DFT results

We ran r²SCAN on Y4NiTe (yttrium nickel telluride) [#62] and found that its mean atoms-in-molecules (AIM) charge on Y is 1.09 e, its mean atoms-in-molecules (AIM) charge on Ni is -2.56 e and its mean atoms-in-molecules (AIM) charge on Te is -1.79 e.
When Zr3NbIn2 intermetallic [#65] is calculated with r²SCAN, the mean atoms-in-molecules (AIM) charge on Zr is 0.94 e, the mean atoms-in-molecules (AIM) charge on Nb is -0.74 e and the mean atoms-in-molecules (AIM) charge on In is -1.04 e.
We ran r²SCAN on Mg2Pd8Si [Immm] and found that its mean atoms-in-molecules (AIM) charge on Mg is 1.61 e, its mean atoms-in-molecules (AIM) charge on Pd is -0.55 e and its mean atoms-in-molecules (AIM) charge on Si is 1.20 e.
When BaPt2In2 intermetallic [#129] is calculated with r²SCAN, the mean atoms-in-molecules (AIM) charge on Ba is 1.33 e, the mean atoms-in-molecules (AIM) charge on Pt is -1.20 e and the mean atoms-in-molecules (AIM) charge on In is 0.53 e.
We ran r²SCAN on AgAuAl intermetallic [#63] and found that its mean atoms-in-molecules (AIM) charge on Ag is -0.13 e, its mean atoms-in-molecules (AIM) charge on Au is -1.67 e and its mean atoms-in-molecules (AIM) charge on Al is 1.81 e.
We ran r²SCAN+rVV10 on SbPO4 [#11] and found that its mean atoms-in-molecules (AIM) charge on Sb is 2.16 e, its mean atoms-in-molecules (AIM) charge on P is 3.88 e and its mean atoms-in-molecules (AIM) charge on O is -1.51 e.
When FeRuAlSi (iron ruthenium aluminum silicide) [#216] is calculated with r²SCAN, the mean atoms-in-molecules (AIM) charge on Fe is -0.62 e, the mean atoms-in-molecules (AIM) charge on Ru is -1.96 e, the mean atoms-in-molecules (AIM) charge on Al is 2.19 e and the mean atoms-in-molecules (AIM) charge on Si is 0.39 e.
We ran r²SCAN on NaLi2YBi2 [P-3m1] and found that its mean atoms-in-molecules (AIM) charge on Na is 0.79 e, its mean atoms-in-molecules (AIM) charge on Li is 0.86 e, its mean atoms-in-molecules (AIM) charge on Y is 1.72 e and its mean atoms-in-molecules (AIM) charge on Bi is -2.11 e.
We ran r²SCAN on Hf6Ni16Si7 (hafnium nickel silicide) [#225] and found that its mean atoms-in-molecules (AIM) charge on Hf is 1.58 e, its mean atoms-in-molecules (AIM) charge on Ni is -0.63 e and its mean atoms-in-molecules (AIM) charge on Si is 0.07 e.
When Sc3ZrTi2N6 (scandium zirconium titanium nitride) [#12] is calculated with r²SCAN, the mean atoms-in-molecules (AIM) charge on Sc is 1.79 e, the mean atoms-in-molecules (AIM) charge on Zr is 2.15 e, the mean atoms-in-molecules (AIM) charge on Ti is 1.88 e and the mean atoms-in-molecules (AIM) charge on N is -1.88 e.
When CrPaGe2O8 [#119] is calculated with r²SCAN+U, the mean atoms-in-molecules (AIM) charge on Cr is 2.01 e, the mean atoms-in-molecules (AIM) charge on Pa is 3.12 e, the mean atoms-in-molecules (AIM) charge on Ge is 2.46 e and the mean atoms-in-molecules (AIM) charge on O is -1.26 e.
When C14H8Mn2MoN12 [#2] is calculated with r²SCAN+rVV10, the mean atoms-in-molecules (AIM) charge on Mn is 1.55 e, the mean atoms-in-molecules (AIM) charge on Mo is 1.87 e, the mean atoms-in-molecules (AIM) charge on C is 0.75 e, the mean atoms-in-molecules (AIM) charge on N is -1.44 e and the mean atoms-in-molecules (AIM) charge on H is 0.23 e.